First-principles data

Within DFT-r2SCAN, the TaHf2Si2(100) surface (space group P4/mbm, #127) (6.8 Å thick layer) is found to have an average nearest-neighbor distance ⟨dNN⟩ of 2.585 angstrom, a vertical distance between the film's topmost and bottommost nuclei of 5.503 angstrom and a shortest nearest-neighbor distance of 2.446 angstrom.
Within WC, InHgPS (space group Cm, #8) is found to have a computed band gap of 0.24 eV.
Within v2-sregTM, Br_Te in CuSbTe (space group P213, #198) (site fraction 1/8) is found to have an electronic DOS in a window of about ±0.4 eV centered on the Fermi energy of 0.537 states/eV per atom.
The (10-10) surface of Sc6RuGa2 (space group P-62m) (6.6 Å film) was studied in HSE12, where its computed band gap equals 0.00 eV.
Within SCAN+rVV10, Pt5Fe (space group P4/mmm, #123) is found to have an electronic DOS in a window of about ±0.2 eV centered on the Fermi energy of 1.187 states/eV per atom, a spin polarization near the Fermi level of -0.70 % and a largest local spin magnetic moment μ_spin of 3.284 Bohr magnetons.
CrLaCl2F4 (space group I4/mmm, #139) was studied in DFT-r2SCAN (remark: doubtful), where its directionally averaged hole effective mass (harmonic mean) equals 3.267 mₑ.
Zr_In in CsCl-type InRh (space group Pm-3m, #221) (dopant: Zr, 3.7%) was studied in r²SCAN+SOC, where its electronic DOS in a window of about ±0.4 eV centered on the Fermi energy equals 0.496 states/eV per atom.
ZrCo2Si2 (space group I4/mmm, #139) was studied in DFT-r2SCAN, where its volume equals 13.3 Å³/atom.
C substituting for P in Ba2ScP2 (space group C2/c) (1 in 12) was studied in r²SCAN+SOC, where its electronic DOS in a window of about ±0.4 eV centered on the Fermi energy equals 0.552 states/eV per atom.
SnPb4STe4 (space group Cm, #8) was studied in DFT-PBEsol (remark: doubtful), where its directionally averaged hole effective mass (harmonic mean) equals 0.088 mₑ.
The (001) surface of Ca3VN3 (space group Cmcm) (12.5 Å film) was studied in MACE-MPA-0 (machine-learned potential), where its γ_surf equals 0.67 J/m2.
the Zn2HgBeS4(11-20) surface (space group R3m, #160) (5.6 Å thick layer) was studied in DFT-PBEsol, where its γ_surf equals 0.39 J/m2.
the Ga3PdPt2Mg3(10-10) surface (space group P-62m, #189) (18.1 Å thick layer) was studied in SevenNet-0 (machine-learned potential), where its γ_surf equals 1.12 J/m2.
Cr_Fe in H4FeO2Br2 (space group C2/m, #12) (site fraction 1/5) was studied in M06-SX, where its computed occupied-unoccupied gap equals 3.891 eV, its net spin magnetisation per cell equals 20 Bohr magnetons and its largest local spin magnetic moment μ_spin equals 3.779 Bohr magnetons.
Ga_Hg in HgCu2SiSTe3 (space group Cm, #8) (site fraction 1/4) was studied in DFT-PBEsol, where its substitutional energy equals 0.12 eV.
Neutral Vac_Sb (5-fold site) in SnHf2Sb3 (space group P-4m2, #115) (simulation box of 24 atoms) was studied in r²SCAN-L, where its electronic DOS in a window of about ±0.4 eV centered on the Fermi energy equals 0.360 states/eV per atom.
Within PET-OMat-S+D3(BJ) (machine-learned potential), neutral Zn_Cd (next to 4 S) in Zn5Cd2S6Se (space group R3m, #160) (42-atom cell, chemical potentials of the pure elements) is found to have an E_f of -0.53 eV.
the Pd3Ta(001) surface (space group P21/m, #11) (9.0 Å thick layer) was studied in DFT-PBEsol, where its vacuum work function equals 4.92 eV.
AuYO (space group P4/nmm, #129) was studied in DFT-PBEsol, where its incompressibility equals 99 GPa.
Within DFT-PBEsol, PdCsTe (space group C2/m, #12) is found to have a ΘD (elastic) of 114.0 K.
SnGeSc4Te8 (space group C222, #21) was studied in DFT-r2SCAN, where its electron band mass equals 0.48 mₑ.
Within DFT-r2SCAN, SnAg5Mg4 (space group P4/mmm, #123) is found to have an electronic DOS in a window of about ±0.2 eV centered on the Fermi energy of 0.269 states/eV per atom.
Measurements on undoped SrBi2O6 (P-31m) find an optical gap of 1.93 eV (diffuse reflectance). Within GW (G₀W₀@r²SCAN), Ru substituting for Bi in SrBi2O6 (space group P-31m) (25% Ru) is found to have a computed largest spacing between adjacent energy levels near the Fermi level of 1.393 eV and a computed occupied-unoccupied gap of 1.393 eV.
Within rev-vdW-DF2, a sheet of NbWS4 (space group Cm) (1 layer) is found to have a vacuum work function of 6.11 eV.